Simulation summary

Zn3Al3V2 [C222]
functional: AM05
DOS within ~0.4 eV of E_F: 0.795 states/eV per atom
electron spin polarization in an energy window around E_F: -1.47 %
largest local spin magnetic moment μ_spin: 0.325 Bohr magnetons

ZrTi4VN6 [P3m1]
functional: PBEsol
DOS within ~0.4 eV of E_F: 0.469 states/eV per atom
G_VRH: 186.9 GPa
Young's modulus (Voigt–Reuss–Hill average): 463.8 GPa
C11: 526.2 GPa
C12: 164.1 GPa
C13: 198.3 GPa